First-principles data

PET-MAD-S 1.6 (machine-learned potential) predicts that BeO in P42/mnm (-0.5% uniaxial strain along [001]) has an E_strain of 0.256 meV per atom and a tension-positive uniaxial stress of -2.238 GPa.
r2SCAN+SOC predicts that orthorhombic Be1 Se3 Te2 Zn4 in Imm2 (-1.5% uniaxial strain along [010], other dimensions held) has an E_strain of 1.867 meV per atom and a tension-positive uniaxial stress of -1.697 GPa.
r2SCAN predicts that zinc-blende GaSb in F-43m (+1.5% shear strain between [110] and [001]) has an E_strain of 0.863 meV per atom and a shear stress τ of 0.641 GPa.
vdW-DF2 predicts that monoclinic Hf2 S1 Se5 Sn1 in Cm (+1% uniaxial strain along [010]) has an E_strain of 0.681 meV per atom and a tension-positive uniaxial stress of 0.800 GPa.
PET-MAD-S 1.6 (machine-learned potential) predicts that trigonal Co1 La1 O6 Po1 in P312 (+4.5% biaxial strain in the (0001) plane, other dimensions held) has an E_strain of 55.94 meV per atom and a direction-averaged in-plane stress σip (positive for tension) of 13.29 GPa.
PET-OMat-S (machine-learned potential) predicts that wurtzite ZnTe in P63mc (-1.2% biaxial strain in the (0001) plane) has an E_strain of 2.591 meV per atom and a direction-averaged in-plane stress σip (positive for tension) of -1.206 GPa.
PBEsol gives tetragonal Ba1 O4 Pb3 in I4mm (+1.5% uniaxial strain along [100]) an E_strain of 1.121 meV per atom and a tension-positive uniaxial stress of 1.179 GPa.
AM05 predicts that L10 AuCu in P4/mmm (+2% uniaxial strain along [100]) (remark: doubtful) has an E_strain of 2.089 meV per atom.
r2SCAN predicts that rhombohedral ordered CdS₀.₂Te₀.₈ in R3m (+1.6% uniaxial strain along [1-100], other dimensions held) has an E_strain of 1.702 meV per atom and a tension-positive uniaxial stress of 1.019 GPa.
PET-OMat-S (machine-learned potential) predicts that monoclinic Ag2 Cd1 Ge1 Se3 Te1 in Cm (+1.6% biaxial strain in the (010) plane) has an E_strain of 3.018 meV per atom and a direction-averaged in-plane stress σip (positive for tension) of 1.040 GPa.
r2SCAN+D3(BJ)-ATM gives trigonal As3 In6 N1 P2 in P3m1 (-2% biaxial strain in the (0001) plane) an E_strain of 8.717 meV per atom and a direction-averaged in-plane stress σip (positive for tension) of -2.863 GPa.
PET-OMat-S (machine-learned potential) predicts that cubic Ir1 Mo3 in Pm-3n (+2% uniaxial strain along [111]) has an E_strain of 3.500 meV per atom and a tension-positive uniaxial stress of 3.555 GPa.